Calculated properties

Task: estimate the r2SCAN+rVV10 result for SiHMe3 adsorbed on hydroxylated β-Ga2O3(010), with 5.8 terminal OH and 5.8 bridging OH per nm² (not dissociated, surface concentration 0.73E14 cm-2).
Answer: shortest bond from adsorbate H to surface Ga 2.23 Å and largest Si-H bond length change, adsorbed minus free molecule 0.020 Å